Simulation summary

## Cs4ReO5 [I4]
HSE results
calculated energy gap: 1.97 eV

## U-Co compound UCo2 [#227]
r²SCAN results
calculated energy gap: 0.00 eV
observed: band gap = 0 eV (a metal, no gap)

## LaNb7O19 [P321]
GW (G0W0 from r2SCAN) results
calculated energy gap: 3.68 eV

## Sc-Mg-Ni compound Sc6MgNi2 [#71]
r²SCAN results
calculated energy gap: 0.00 eV